| crystal | symmetry | system | functional | γ_surf [J/m²] |
|---|---|---|---|---|
| Na2K3Cl5 (010) surface | #71 | slab thickness = 9.1 Å | DFT-PBEsol | 0.12 |
| diplatinum silicide (Pt2Si) | #62 | (010) slab, slab thickness = 5.5 Å | SevenNet-l3i5 (machine-learned potential) | 1.41 |
| gold monoselenide (AuSe) | #12 | (010) slab, slab thickness = 3.7 Å | DFT (LDA) | 0.84 |
| AlBAsSb (11-20) surface | #160 | slab thickness = 3.9 Å | DFT-PBE | 0.12 |